{"formula": "CoFe3IrS13", "sg": "P21", "xc": "r²SCAN", "G-modulus [GPa]": 47, "Young's modulus E [GPa]": 111}